Calculated properties

Task: estimate the r2SCAN ΔSCF on r2SCAN+rVV10 geometries result for a surface Ti atom (bonded to 8 Si, and to 2 C of the adsorbate; level with the adsorbate-free surface's top heavy atom) beside intact adsorbed thiophene on pristine C54 TiSi₂(001) (θ = 0.64 nm⁻²) (remark: its lab check passed, but had no case like this; the thin slab distorts; the surface is metastable, as it has a lower form).
Answer: Ti 2p3/2 CLS relative to the substrate component 0.44 eV, Ti 2p3/2 XPS shift due to initial-state effects, measured from the substrate's own peak 0.78 eV and final-state component of the Ti 2p3/2 CLS (referenced to the substrate line) -0.34 eV

Task: estimate the PBEsol ΔSCF on r2SCAN+rVV10 geometries result for a surface Ti atom (bonded to 5 N, and to Cl of the adsorbate; 0.1 Å below the adsorbate-free surface's top heavy atom; one of 3 alike) beside the adsorbed product of the step HfCl4 → HfCl3* + Cl* on bare TiN (100) substrate (θ = 0.86 nm⁻²) (remark: its lab check passed, but had no case like this; the program warned about the relaxation's electronic state; the product may have lower forms).
Answer: Ti 2p3/2 CLS relative to the substrate component 0.00 eV